Relaxed structures from a DFT study of the C vacancy at the 30° Shockley partial in C (Fd-3m)

They can include metastable forms and reference structures, such as a clean host or a free molecule. Learned potentials proposed many of the starting structures, and made any amorphous part.

The defect in the dipole's cell (C575, charge +2), relaxed in r2SCAN:
575
Lattice="13.4648 -12.3769 0.6472 12.7765 12.3769 -0.4994 0 0 10.0687" pbc="T T T"
C 7.856 5.92 -0.177
C 10.813 3.853 -0.056
C 16.623 4.38 -0.074
C 12.256 5.91 -0.055
C 16.612 5.912 -0.085
C 9.326 6.432 -0.113
C 13.71 6.421 -0.05
C 18.056 6.429 -0.128
C 9.338 7.986 -0.097
C 9.403 1.783 -0.023
C 13.78 1.8 0.018
C 10.849 2.31 -0.015
C 15.217 2.32 -0.005
C 15.183 3.859 -0.04
C 12.267 4.368 -0.044
C 13.717 7.961 -0.037
C 10.813 8.488 -0.047
C 15.168 8.47 -0.046
C 10.851 10.032 0
C 15.19 10.009 -0.01
C 12.324 10.546 0.027
C 8.116 -0.292 0.134
C 12.403 -0.262 0.092
C 9.509 0.238 0.078
C 13.841 0.257 0.074
C 8.142 -1.853 0.206
C 16.857 -1.783 0.18
C 18.383 -4.357 0.309
C 6.736 -3.942 0.311
C 6.734 -2.455 0.302
C 5.28 -4.43 0.374
C 19.858 -3.825 0.379
C 19.857 -2.246 0.354
C 3.849 -1.861 0.466
C 21.387 -1.744 0.575
C 3.882 -0.282 0.558
C 2.499 0.25 0.621
C 2.626 1.815 0.74
C 25.869 -0.265 0.76
C 21.617 -0.236 0.75
C 24.442 0.268 0.789
C 4.128 2.316 0.803
C 4.16 3.864 0.863
C 21.666 2.363 0.968
C 21.681 3.918 1
C 5.643 4.358 0.978
C 7.12 6.446 1.044
C 20.249 1.952 1.056
C 8.607 3.844 1.139
C 18.795 4.397 1.11
C 18.786 5.926 1.109
C 6.024 -0.437 1.2
C 7.182 1.745 1.155
C 8.638 2.295 1.188
C 17.388 2.337 1.205
C 13.004 3.854 1.226
C 17.357 3.873 1.175
C 10.07 4.366 1.178
C 14.451 4.369 1.216
C 10.061 5.915 1.166
C 14.438 5.908 1.205
C 11.525 6.426 1.197
C 15.886 6.421 1.185
C 11.535 7.971 1.213
C 15.888 7.953 1.193
C 12.998 8.48 1.231
C 14.588 -0.257 1.347
C 18.885 -0.217 1.346
C 11.662 0.252 1.337
C 16.033 0.269 1.322
C 11.595 1.795 1.269
C 15.959 1.809 1.259
C 13.039 2.313 1.262
C 13.031 10.022 1.272
C 14.488 10.537 1.275
C 11.744 -10.541 1.378
C 13.204 -10.027 1.382
C 13.238 -8.484 1.427
C 14.703 -7.973 1.445
C 13.238 -3.858 1.443
C 13.204 -2.317 1.412
C 10.29 -1.815 1.419
C 14.652 -1.798 1.407
C 10.229 -0.271 1.362
C 7.346 0.203 1.351
C 10.353 -7.963 1.464
C 10.353 -6.426 1.478
C 14.714 -6.427 1.465
C 11.803 -5.913 1.459
C 16.181 -5.916 1.498
C 11.789 -4.374 1.452
C 16.171 -4.364 1.489
C 8.887 -3.883 1.495
C 17.645 -3.841 1.53
C 8.861 -2.345 1.464
C 17.6 -2.285 1.483
C 6.008 -1.91 1.549
C 19.121 -1.712 1.525
C 19.118 -6.451 1.62
C 7.458 -5.939 1.558
C 7.451 -4.416 1.555
C 20.593 -4.361 1.685
C 4.557 -3.918 1.655
C 4.571 -2.394 1.67
C 22.071 -3.863 1.789
C 22.104 -2.311 1.848
C 4.734 0.213 1.792
C 23.598 -1.816 1.913
C 1.777 -0.272 1.86
C 0.355 0.259 1.894
C 23.69 -0.258 2.019
C 22.245 0.301 2.047
C 4.863 1.765 2.058
C 22.366 1.851 2.184
C 6.385 2.247 2.303
C 19.527 2.365 2.338
C 6.384 3.824 2.286
C 19.522 3.906 2.348
C 20.963 4.414 2.286
C 7.855 5.92 2.34
C 7.857 4.355 2.356
C 16.626 4.378 2.443
C 16.613 5.911 2.43
C 9.325 6.434 2.404
C 18.059 6.427 2.387
C 9.336 7.991 2.421
C 18.197 0.31 2.546
C 9.394 1.782 2.497
C 13.782 1.8 2.533
C 18.114 1.837 2.471
C 10.846 2.308 2.503
C 15.219 2.318 2.511
C 10.811 3.852 2.461
C 15.185 3.858 2.475
C 12.267 4.367 2.473
C 12.255 5.91 2.462
C 13.711 6.422 2.466
C 13.719 7.963 2.479
C 10.81 8.49 2.47
C 15.173 8.472 2.47
C 10.845 10.035 2.519
C 15.203 10.014 2.504
C 12.317 10.547 2.544
C 13.908 -10.551 2.627
C 12.408 -0.261 2.605
C 16.752 -0.248 2.616
C 9.47 0.24 2.608
C 13.844 0.257 2.588
C 11.036 -10.019 2.662
C 15.383 -10.036 2.652
C 11.066 -8.478 2.704
C 15.422 -8.492 2.704
C 12.519 -7.967 2.695
C 12.527 -6.426 2.713
C 9.629 -5.92 2.75
C 13.984 -5.914 2.718
C 9.618 -4.387 2.741
C 13.973 -4.371 2.711
C 11.059 -3.865 2.71
C 15.431 -3.855 2.726
C 11.027 -2.325 2.679
C 15.393 -2.313 2.689
C 8.12 -1.835 2.727
C 12.465 -1.804 2.658
C 16.854 -1.784 2.701
C 8.025 -0.301 2.661
C 16.898 -7.989 2.754
C 8.184 -6.439 2.792
C 16.911 -6.436 2.775
C 18.383 -5.925 2.842
C 18.382 -4.36 2.828
C 6.717 -3.9 2.832
C 6.701 -2.354 2.823
C 5.278 -4.422 2.89
C 19.854 -3.834 2.896
C 19.861 -2.264 2.884
C 3.884 -1.86 2.979
C 21.369 -1.784 3.09
C 3.986 -0.302 3.062
C 2.546 0.245 3.119
C 21.467 -0.244 3.245
C 25.85 -0.264 3.276
C 24.417 0.273 3.312
C 2.637 1.81 3.251
C 4.133 2.309 3.315
C 4.163 3.86 3.377
C 21.67 2.388 3.489
C 21.682 3.91 3.519
C 5.644 4.357 3.493
C 20.233 0.422 3.566
C 20.253 1.873 3.599
C 18.792 4.396 3.634
C 18.786 5.924 3.624
C 7.12 6.446 3.562
C 7.16 1.738 3.682
C 8.632 2.289 3.707
C 17.38 2.337 3.733
C 8.603 3.841 3.656
C 13.004 3.854 3.742
C 17.355 3.873 3.694
C 10.068 4.364 3.695
C 14.45 4.369 3.732
C 10.06 5.914 3.682
C 14.438 5.907 3.72
C 11.525 6.425 3.713
C 15.884 6.419 3.701
C 11.536 7.97 3.728
C 15.887 7.951 3.71
C 12.999 8.48 3.745
C 11.665 0.252 3.845
C 16.014 0.267 3.847
C 11.597 1.795 3.784
C 15.952 1.809 3.777
C 13.039 2.313 3.777
C 13.032 10.023 3.785
C 14.492 10.537 3.786
C 11.734 -10.543 3.899
C 13.198 -10.027 3.899
C 13.235 -8.485 3.944
C 13.202 -2.318 3.929
C 10.291 -1.815 3.93
C 14.647 -1.8 3.925
C 10.236 -0.27 3.869
C 14.579 -0.258 3.864
C 18.975 -0.231 3.899
C 7.27 0.201 3.936
C 10.35 -7.96 3.983
C 14.7 -7.974 3.962
C 10.354 -6.427 3.995
C 14.712 -6.429 3.982
C 11.802 -5.913 3.976
C 16.178 -5.918 4.015
C 11.789 -4.375 3.969
C 16.17 -4.37 4.007
C 8.888 -3.883 4.006
C 13.237 -3.859 3.961
C 17.636 -3.849 4.048
C 8.863 -2.345 3.975
C 17.608 -2.3 4.008
C 19.118 -6.452 4.137
C 7.457 -5.94 4.067
C 7.451 -4.418 4.061
C 19.08 -1.762 4.051
C 20.592 -4.363 4.206
C 4.553 -3.922 4.177
C 4.561 -2.401 4.205
C 5.983 -1.907 4.158
C 22.071 -3.862 4.313
C 22.099 -2.308 4.372
C 23.59 -1.813 4.431
C 1.787 -0.273 4.362
C 4.656 0.219 4.375
C 0.363 0.26 4.396
C 5.969 -0.434 4.522
C 23.668 -0.253 4.546
C 4.842 1.774 4.586
C 22.234 0.325 4.651
C 22.353 1.859 4.722
C 6.378 2.259 4.823
C 6.381 3.827 4.804
C 20.959 4.416 4.808
C 19.518 2.37 4.904
C 19.517 3.9 4.874
C 7.857 4.355 4.874
C 7.856 5.919 4.857
C 16.611 5.911 4.947
C 9.327 6.432 4.92
C 18.056 6.427 4.903
C 9.339 7.985 4.937
C 9.403 1.783 5.011
C 13.778 1.8 5.05
C 18.11 1.832 4.991
C 10.849 2.31 5.018
C 15.213 2.32 5.029
C 10.813 3.853 4.977
C 15.182 3.859 4.992
C 12.267 4.368 4.99
C 16.622 4.38 4.96
C 12.256 5.91 4.978
C 13.71 6.421 4.983
C 13.718 7.961 4.995
C 10.814 8.489 4.985
C 15.168 8.47 4.987
C 10.851 10.032 5.033
C 15.19 10.009 5.022
C 13.911 -10.551 5.139
C 12.401 -0.262 5.123
C 16.756 -0.247 5.121
C 9.509 0.238 5.112
C 13.835 0.257 5.106
C 18.176 0.292 5.093
C 12.325 10.546 5.057
C 11.033 -10.016 5.184
C 15.386 -10.037 5.165
C 11.063 -8.477 5.223
C 15.423 -8.494 5.219
C 12.518 -7.967 5.213
C 12.527 -6.427 5.23
C 13.983 -5.915 5.236
C 13.972 -4.373 5.229
C 11.056 -3.864 5.228
C 15.427 -3.858 5.243
C 11.024 -2.324 5.196
C 15.392 -2.315 5.206
C 8.142 -1.854 5.24
C 12.461 -1.804 5.175
C 16.842 -1.791 5.218
C 8.116 -0.292 5.168
C 16.899 -7.991 5.27
C 8.182 -6.436 5.31
C 16.911 -6.438 5.291
C 9.627 -5.918 5.267
C 9.615 -4.385 5.259
C 18.38 -4.364 5.347
C 6.736 -3.943 5.344
C 6.734 -2.455 5.335
C 18.382 -5.927 5.36
C 5.281 -4.431 5.405
C 19.854 -3.836 5.418
C 19.852 -2.264 5.408
C 3.849 -1.861 5.498
C 21.373 -1.77 5.631
C 3.882 -0.283 5.59
C 2.499 0.251 5.652
C 25.869 -0.264 5.782
C 24.448 0.273 5.823
C 2.626 1.815 5.773
C 4.128 2.316 5.836
C 21.497 -0.216 5.903
C 4.16 3.863 5.897
C 21.664 2.396 6.029
C 21.682 3.916 6.042
C 5.643 4.358 6.012
C 18.785 4.416 6.149
C 18.782 5.933 6.141
C 7.121 6.444 6.079
C 6.024 -0.437 6.234
C 7.182 1.745 6.189
C 20.228 1.91 6.159
C 8.639 2.295 6.222
C 8.607 3.843 6.173
C 17.35 3.879 6.21
C 10.07 4.366 6.212
C 10.062 5.914 6.199
C 14.438 5.908 6.238
C 11.526 6.425 6.23
C 15.885 6.421 6.218
C 11.537 7.969 6.246
C 15.888 7.954 6.226
C 11.595 1.795 6.303
C 15.947 1.811 6.293
C 13.038 2.313 6.296
C 17.371 2.343 6.251
C 13.004 3.854 6.26
C 14.45 4.37 6.25
C 13 8.48 6.263
C 13.034 10.023 6.304
C 14.49 10.537 6.307
C 11.747 -10.54 6.413
C 13.205 -10.027 6.414
C 13.202 -2.318 6.446
C 14.645 -1.8 6.441
C 10.229 -0.271 6.397
C 14.578 -0.257 6.379
C 18.886 -0.213 6.38
C 7.346 0.203 6.385
C 11.661 0.252 6.371
C 16.004 0.267 6.359
C 13.238 -8.484 6.46
C 10.351 -7.956 6.502
C 14.702 -7.974 6.479
C 10.354 -6.425 6.513
C 14.713 -6.43 6.499
C 11.802 -5.912 6.494
C 16.177 -5.92 6.532
C 11.789 -4.374 6.486
C 16.168 -4.372 6.524
C 8.887 -3.881 6.529
C 13.236 -3.859 6.478
C 8.862 -2.344 6.498
C 17.599 -2.304 6.524
C 10.29 -1.815 6.453
C 20.21 0.434 6.501
C 7.456 -5.935 6.593
C 7.451 -4.416 6.589
C 17.631 -3.851 6.566
C 6.008 -1.91 6.582
C 19.056 -1.756 6.559
C 19.118 -6.453 6.655
C 20.596 -4.368 6.722
C 4.557 -3.918 6.689
C 4.571 -2.394 6.703
C 22.078 -3.87 6.828
C 4.734 0.213 6.826
C 22.112 -2.324 6.882
C 23.613 -1.82 6.944
C 1.78 -0.272 6.89
C 0.362 0.261 6.925
C 23.739 -0.255 7.059
C 22.36 0.279 7.126
C 4.862 1.765 7.092
C 22.393 1.858 7.224
C 6.385 2.247 7.338
C 6.384 3.823 7.321
C 20.96 4.428 7.324
C 19.505 2.453 7.403
C 19.504 3.94 7.39
C 7.858 4.354 7.391
C 7.856 5.919 7.375
C 9.327 6.431 7.44
C 18.056 6.433 7.423
C 9.395 1.782 7.532
C 18.099 1.849 7.506
C 10.847 2.308 7.537
C 15.215 2.321 7.547
C 10.812 3.852 7.495
C 15.183 3.86 7.511
C 12.267 4.368 7.508
C 16.622 4.382 7.479
C 12.256 5.91 7.496
C 16.611 5.914 7.466
C 13.711 6.422 7.501
C 9.34 7.985 7.455
C 13.72 7.963 7.513
C 10.815 8.487 7.504
C 15.174 8.473 7.504
C 10.855 10.03 7.55
C 15.203 10.014 7.538
C 12.408 -0.261 7.642
C 16.733 -0.244 7.643
C 9.47 0.24 7.642
C 13.841 0.258 7.625
C 18.125 0.288 7.593
C 13.78 1.8 7.569
C 12.326 10.545 7.578
C 13.912 -10.55 7.659
C 11.05 -10.011 7.699
C 15.385 -10.036 7.685
C 11.072 -8.472 7.738
C 15.423 -8.492 7.738
C 12.522 -7.964 7.73
C 12.529 -6.425 7.747
C 13.972 -4.372 7.746
C 11.059 -3.863 7.745
C 11.027 -2.324 7.714
C 15.391 -2.316 7.725
C 12.464 -1.804 7.693
C 16.838 -1.789 7.735
C 8.025 -0.301 7.696
C 16.899 -7.989 7.789
C 8.185 -6.434 7.827
C 16.911 -6.437 7.809
C 9.629 -5.916 7.785
C 13.984 -5.913 7.753
C 9.619 -4.385 7.776
C 15.427 -3.857 7.76
C 8.119 -1.835 7.762
C 18.383 -5.926 7.877
C 5.277 -4.419 7.925
C 18.382 -4.363 7.862
C 6.716 -3.898 7.866
C 19.858 -3.835 7.93
C 6.701 -2.353 7.857
C 19.863 -2.267 7.911
C 3.884 -1.86 8.014
C 21.401 -1.782 8.128
C 3.986 -0.302 8.096
C 2.546 0.246 8.154
C 20.28 0.429 8.212
C 25.873 -0.264 8.313
C 21.596 -0.229 8.331
C 24.459 0.27 8.342
C 2.638 1.81 8.285
C 4.133 2.309 8.349
C 4.163 3.861 8.412
C 21.684 2.397 8.517
C 21.691 3.918 8.55
C 5.645 4.357 8.528
C 20.266 1.902 8.569
C 7.121 6.446 8.597
C 7.16 1.738 8.716
C 8.632 2.289 8.741
C 8.603 3.84 8.691
C 17.352 3.878 8.732
C 10.069 4.364 8.73
C 18.787 4.414 8.67
C 10.061 5.913 8.717
C 18.783 5.935 8.665
C 11.525 6.424 8.748
C 15.884 6.421 8.737
C 15.886 7.952 8.746
C 18.987 -0.208 8.82
C 11.597 1.796 8.819
C 15.952 1.81 8.815
C 13.04 2.314 8.813
C 17.379 2.34 8.767
C 13.004 3.854 8.777
C 14.45 4.37 8.768
C 14.437 5.907 8.756
C 11.537 7.969 8.764
C 13 8.479 8.781
C 13.035 10.022 8.821
C 14.493 10.537 8.823
C 11.751 -10.54 8.93
C 13.206 -10.025 8.934
C 10.236 -0.27 8.905
C 14.582 -0.257 8.905
C 11.665 0.252 8.881
C 16.015 0.269 8.882
C 13.24 -8.482 8.978
C 10.355 -7.953 9.016
C 14.703 -7.972 8.997
C 10.357 -6.423 9.03
C 14.714 -6.428 9.017
C 11.804 -5.91 9.011
C 16.179 -5.917 9.05
C 11.79 -4.373 9.004
C 16.171 -4.368 9.041
C 8.888 -3.881 9.041
C 13.237 -3.858 8.995
C 8.864 -2.344 9.01
C 13.203 -2.317 8.965
C 17.612 -2.295 9.035
C 10.292 -1.814 8.965
C 14.647 -1.799 8.96
C 7.27 0.201 8.97
C 7.457 -5.935 9.102
C 7.451 -4.415 9.096
C 17.638 -3.845 9.081
C 19.087 -1.742 9.06
C 19.119 -6.451 9.171
C 20.595 -4.362 9.238
C 4.552 -3.921 9.213
C 4.561 -2.401 9.241
C 5.982 -1.906 9.193
C 22.075 -3.866 9.347
C 22.11 -2.315 9.393
C 1.79 -0.273 9.401
C 4.655 0.219 9.41
C 0.369 0.259 9.435
C 23.609 -1.815 9.462
C 5.969 -0.434 9.557
C 23.724 -0.256 9.578
C 22.278 0.295 9.625
C 4.841 1.774 9.621
C 22.373 1.858 9.733
C 6.381 3.827 9.839
C 20.964 4.416 9.837
C 6.377 2.259 9.858
C 19.548 2.339 9.9
C 19.524 3.909 9.897
C 7.857 4.356 9.908
C 18.127 1.831 10.015
C 18.269 0.303 10.106
C 13.914 -10.55 10.175
C 11.042 -10.016 10.214
C 15.387 -10.037 10.202
C 12.522 -7.965 10.248
C 11.025 -2.323 10.232
C 15.396 -2.311 10.24
C 12.463 -1.804 10.211
C 16.782 -0.246 10.153
C 11.069 -8.475 10.255
C 15.425 -8.492 10.254
C 16.9 -7.99 10.305
C 8.183 -6.432 10.343
C 12.529 -6.425 10.265
C 16.913 -6.435 10.326
C 9.629 -5.917 10.302
C 13.985 -5.912 10.27
C 9.616 -4.384 10.293
C 13.974 -4.37 10.263
C 11.057 -3.863 10.262
C 15.432 -3.854 10.277
C 18.384 -5.924 10.394
